KSrNb2O6 (Cmmm), Se substituting for O (site 2 of 2), 1 in 18; HSEsol; density of states within about 0.4 eV of the Fermi level 0.157 states/eV per atom
monoclinic In₅Se(010) (Cm), film thickness 3.8 Å; DFT-LDA (remark: doubtful: the cells may differ in a second way, such as a distortion that only some of them made, so their differences needn't come from the stated change); density of states within about 0.2 eV of the Fermi level 0.620 states/eV per atom
Cs2NiCl5 (I4mm); WC (remark: doubtful: it includes the strain energy of another functional's geometry); formation energy -1.3 eV/atom
Cd7S2Se3Te2 (Cm); DFT (PBEsol); computed gap between filled and empty levels 0.000 eV
tetragonal AgGaS₂, Ge on the Ag site (GeAg), on 1 of 8 sublattice sites; DFT-LDA; computed widest gap near the Fermi level 0.878 eV; computed gap between filled and empty levels 0.000 eV [observed: undoped AgGaS2 (I-42d): band gap = 2.64 eV (300 K, direct, absorption)]
tetragonal Ga₅PAs₄ (I4̄m2); DFT (PBEsol); electron effective mass 0.04 m_e
monoclinic Tl₅Br₄I(100) (C2/m), film thickness 13.5 Å; r2SCAN meta-GGA; electron affinity 2.9 eV
orthorhombic Cd₂Hg₃Te₅(100) (Imm2), film thickness 4.6 Å; r2SCAN meta-GGA; surface energy 0.2 J/m2
tetragonal SrMgAu₅ (I4̄m2), Cd on the Mg site (CdMg), on 1 of 4 sublattice sites; r2SCAN meta-GGA; density of states within about 0.4 eV of the Fermi level 0.315 states/eV per atom
V₃S₂, Ti on the vanadium site (Ti_{V}) (13-fold site) in a sheet, 6.67% Ti substitution; r2SCAN meta-GGA; density of states within about 0.4 eV of the Fermi level 0.689 states/eV per atom
orthorhombic Ba₂TaAs₃(100) (Cmcm), film thickness 19.2 Å; r²SCAN+SOC; computed band gap 0.0 eV
tetragonal BeZnTe₂ (P4̄m2), neutral H interstitial (Hᵢ), 32-atom cell, μi = μi(pure element); r²SCAN+D3(BJ); formation energy 1.8 eV
tetragonal CaYPd₅Si₂ (P4/mmm), Sc on the Y site (ScY), on 1 of 4 sublattice sites; DFT (PBEsol); density of states within about 0.4 eV of the Fermi level 0.460 states/eV per atom
rhombohedral CoPt₂Pd(112̄0) (R3̄m), film thickness 8.1 Å; r2SCAN meta-GGA; density of states within about 0.2 eV of the Fermi level 0.976 states/eV per atom; spin polarisation near the Fermi level -54.13 %; largest spin moment on one atom 2.258 μB
orthorhombic BaSr₃Se₃Te (Immm); r2SCAN meta-GGA; elastic Debye temperature 237.9 K
tetragonal Gd₂CoAl₄Ge₂(101) (I4/mmm), film thickness 8.0 Å; r2SCAN meta-GGA; surface energy 1.5 J/m2